Computed values

With r²SCAN, we obtain for an O atom (bonded to 3 In and 1 Zn; 3.66 Å from the defect) at interstitial H (charge +1; as a hydroxyl; nearest metals Zn at 2.2 Å, Ga at 2.3 Å, In at 2.4 Å, In at 2.6 Å and Zn at 2.7 Å) in amorphous InGaZnO4 (remark: not checked against measurements; a learned potential made the glass; without the cell's charged background, about 0.2 eV higher per unit of positive charge; with the core hole its sign may differ) an initial-state O 1s core-level shift (CLS) from the mean O binding energy in the defect-free film of 0.18 eV and a change in the atom's initial-state O 1s binding energy on introducing the defect of 0.09 eV.